Calculated properties

According to r²SCAN+SOC, the (001) surface of Mo6Ag (space group Fmmm) (15.8 Å film) has an E_vac − EF of 4.6 eV.
At the HSE06 level, the (100) surface plane of Al3Ag (space group P4/nmm) (10.1 Å slab) shows an E_vac − EF of 4.2 eV.
According to PBEsol, the (001) surface plane of In3Pd2Ca2 (space group C2/m) (13.6 Å slab) has an E_vac − EF of 3.9 eV.
According to MGGAC, the (001) surface plane of Pb3SeTe2 (space group Immm) (6.7 Å slab) has an E_vac − EF of 4.8 eV.
According to PBEsol, the (100) surface plane of Hf3Si (space group I4/mmm) (4.1 Å slab) has an E_vac − EF of 3.8 eV.
According to HSE06, the (001) surface plane of Ga2ZnSr (space group Cmcm) (10.1 Å slab) has an E_vac − EF of 4.0 eV.
At the MVS level, the (110) surface plane of ZnCuAuHf (space group F-43m) (6.7 Å slab) shows an E_vac − EF of 4.3 eV.
According to r²SCAN-L, the (100) surface plane of Pt2MgSi2 (space group C2/m) (9.9 Å slab) has an E_vac − EF of 4.2 eV.
According to PBEsol, the (100) surface plane of CrCoAs2 (space group Pmn2_1) (6.9 Å slab) has an E_vac − EF of 4.7 eV.
At the PBEsol level, a (100) film of CaFe2SiP (about 8 Å thick, with Y for the outermost Ca) (remark: doubtful: the cells may differ in a second way, such as a distortion that only some of them made, so their differences needn't come from the stated change) shows an E_vac − EF of 4.3 eV.
According to r²SCAN+D3(BJ)-ATM, the (001) surface plane of Cu4Y (space group I4/mmm) (6.7 Å slab) has an E_vac − EF of 3.5 eV.
At the PBEsol level, the (11-20) surface plane of InMo4GeC2 (space group P-6m2) (4.7 Å slab) shows an E_vac − EF of 4.2 eV.
At the HSE06 level, the (001) surface plane of Ga4Au2Sc3 (space group C2/m) (14.6 Å slab) shows an E_vac − EF of 4.2 eV.
At the PBEsol level, the (010) surface plane of Al4GaIr (space group I4_1/amd) (6.3 Å slab) shows an E_vac − EF of 4.6 eV.
At the HISS level, a film, in (110) orientation, of PtRu3GeSi3 (≈11 Å thick, Si → Ga substitution at the outermost Si sites) shows an E_vac − EF of 4.8 eV.
At the HSE06 level, the (10-11) surface of HgAs2 (space group P-3m1) (5.6 Å film) (remark: doubtful) shows an E_vac − EF of 4.5 eV.
At the SOGGA level, the (0001) surface plane of Ag2Pt3 (space group P-3m1) (11.8 Å slab) shows an E_vac − EF of 5.9 eV.
At the PBEsol+D3(BJ) level, the (110) surface plane of BSi2As (space group I-42d) (5.4 Å slab) shows an E_vac − EF of 4.5 eV.
At the GAM level, the (100) surface plane of Zn6Ag3Au2 (space group C2/m) (12.5 Å slab) (remark: doubtful) shows an E_vac − EF of 4.2 eV.
According to PBEsol, a film, in (100) orientation, of Co2YBGe (thickness ≈ 7 Å, indices referred to the ordered cell) has an E_vac − EF of 3.9 eV.
At the HSE06 level, the (001) surface plane of WTa6C7 (space group C2/m) (13.9 Å slab) shows an E_vac − EF of 3.9 eV.
According to PBEsol, the (10-10) surface plane of AuIr2Y3Mg3 (space group P-62m) (19.1 Å slab) has an E_vac − EF of 3.1 eV.
At the r2SCAN level, the (001) surface plane of ZnAgNiLa2 (space group P2_1/m) (13.8 Å slab) shows an E_vac − EF of 2.9 eV.
According to PBEsol, the (100) surface of La2NiAl4Ge2 (space group I4/mmm) (8.5 Å film) has an E_vac − EF of 3.6 eV.
At the PBEsol level, the (10-10) surface plane of CoRu5 (space group R32) (6.6 Å slab) (remark: doubtful) shows an E_vac − EF of 4.5 eV.
According to HSE06, the (110) surface plane of GaAu2Sb (space group I-42d) (8.0 Å slab) (remark: doubtful: the cells may differ in a second way, such as a distortion that only some of them made, so their differences needn't come from the stated change) has an E_vac − EF of 4.8 eV.
According to HSE06, the (11-20) surface plane of CuAuPt2 (space group P6_3/mmc) (4.1 Å slab) has an E_vac − EF of 4.8 eV.
At the r2SCAN level, the (110) surface plane of AgZrHf (space group I4mm) (11.3 Å slab) shows an E_vac − EF of 3.7 eV.
According to mBEEF, the (11-20) surface plane of HfBaAs2 (space group R-3m) (10.0 Å slab) has an E_vac − EF of 3.4 eV.
At the rev-vdW-DF2 level, the (10-10) surface plane of CuRh3Ti2 (space group P-3m1) (11.1 Å slab) shows an E_vac − EF of 4.2 eV.
According to PBEsol, the (010) surface plane of CrZr2N3 (space group Immm) (9.0 Å slab) has an E_vac − EF of 2.8 eV.
According to HSE12s, the (100) surface plane of SnIn2ZnSr (space group I4mm) (9.5 Å slab) has an E_vac − EF of 3.9 eV.